DFT results

Ca3Ga2As4 in Pnnm by r²SCAN + SOC (remark: The undoped crystal's own electrons and holes change the coefficient by 10 μV/K or more up to 10¹⁸ per cm³ at 600 K and up to 10¹⁹ at 900 K, and the second set's often at heavier doping and lower temperature too. Those values, of which some even have their sign reversed, hang on the gap, and on giving electrons and holes the same relaxation time. r2SCAN usually makes a gap too narrow. HSE06 gives these bands a gap of 0.77 eV) → undoped electrical conductivity over relaxation time at 300 K 2.8e-05 ×10¹⁸ per Ω m s, undoped electrical conductivity over relaxation time at 600 K 0.015 ×10¹⁸ per Ω m s, undoped electrical conductivity over relaxation time at 900 K 0.18 ×10¹⁸ per Ω m s
ZnCa2N2 in I4/mmm by r²SCAN + SOC (remark: The undoped crystal's own electrons and holes change the coefficient by 10 μV/K or more up to 10¹⁹ per cm³ at 900 K, and the second set's often at heavier doping and lower temperature too. Those values hang on the gap, and on giving electrons and holes the same relaxation time. r2SCAN usually makes a gap too narrow. HSE06 gives these bands a gap of 1.63 eV) → intrinsic σ/τ along the a axis at 600 K 0.0015 ×10¹⁸ per Ω m s, intrinsic σ/τ along the a axis at 900 K 0.062 ×10¹⁸ per Ω m s, c-axis electrical conductivity per relaxation time σ/τ of the undoped material at 600 K 0.00010 ×10¹⁸ per Ω m s, c-axis electrical conductivity per relaxation time σ/τ of the undoped material at 900 K 0.0041 ×10¹⁸ per Ω m s
SrSe2 in I4/mcm by r²SCAN + SOC (remark: The undoped crystal's own electrons and holes change the coefficient by 10 μV/K or more up to 10¹⁸ per cm³ at 900 K, and the second set's often at heavier doping and lower temperature too. Those values hang on the gap, and on giving electrons and holes the same relaxation time. r2SCAN usually makes a gap too narrow. HSE06 gives these bands a gap of 1.47 eV) → undoped electrical conductivity over relaxation time at 600 K 0.00092 ×10¹⁸ per Ω m s, undoped electrical conductivity over relaxation time at 900 K 0.038 ×10¹⁸ per Ω m s
MgTiNi2Sb2 in I-42d by HSE06 + SOC → intrinsic σ/τ along the a axis at 300 K 7.3e-05 ×10¹⁸ per Ω m s, intrinsic σ/τ along the a axis at 600 K 0.041 ×10¹⁸ per Ω m s, intrinsic σ/τ along the a axis at 900 K 0.45 ×10¹⁸ per Ω m s, c-axis electrical conductivity per relaxation time σ/τ of the undoped material at 300 K 4e-05 ×10¹⁸ per Ω m s, c-axis electrical conductivity per relaxation time σ/τ of the undoped material at 600 K 0.027 ×10¹⁸ per Ω m s, c-axis electrical conductivity per relaxation time σ/τ of the undoped material at 900 K 0.34 ×10¹⁸ per Ω m s
AgHg2AlS4 in I-42m by r²SCAN + SOC (remark: The undoped crystal's own electrons and holes change the coefficient by 10 μV/K or more up to 10¹⁹ per cm³ at 900 K, and the second set's often at heavier doping and lower temperature too. Those values, of which some even have their sign reversed, hang on the gap, and on giving electrons and holes the same relaxation time. r2SCAN usually makes a gap too narrow. HSE06 gives these bands a gap of 1.55 eV) → intrinsic σ/τ along the a axis at 600 K 0.0031 ×10¹⁸ per Ω m s, intrinsic σ/τ along the a axis at 900 K 0.081 ×10¹⁸ per Ω m s, c-axis electrical conductivity per relaxation time σ/τ of the undoped material at 600 K 0.0029 ×10¹⁸ per Ω m s, c-axis electrical conductivity per relaxation time σ/τ of the undoped material at 900 K 0.076 ×10¹⁸ per Ω m s
Sr3BN3 in P4/mmm by HSE06 + SOC → undoped electrical conductivity over relaxation time at 900 K 0.0022 ×10¹⁸ per Ω m s
Bi2Sr4O in P21/m by HSE06 + SOC → smallest principal value of intrinsic σ/τ at 300 K 0.024 ×10¹⁸ per Ω m s, smallest principal value of intrinsic σ/τ at 600 K 0.28 ×10¹⁸ per Ω m s, smallest principal value of intrinsic σ/τ at 900 K 0.78 ×10¹⁸ per Ω m s
VN in I41md by HSE06 + SOC → intrinsic σ/τ along the a axis at 300 K 0.0050 ×10¹⁸ per Ω m s, intrinsic σ/τ along the a axis at 600 K 0.41 ×10¹⁸ per Ω m s, intrinsic σ/τ along the a axis at 900 K 2.4 ×10¹⁸ per Ω m s, c-axis electrical conductivity per relaxation time σ/τ of the undoped material at 300 K 0.0033 ×10¹⁸ per Ω m s, c-axis electrical conductivity per relaxation time σ/τ of the undoped material at 600 K 0.27 ×10¹⁸ per Ω m s, c-axis electrical conductivity per relaxation time σ/τ of the undoped material at 900 K 1.6 ×10¹⁸ per Ω m s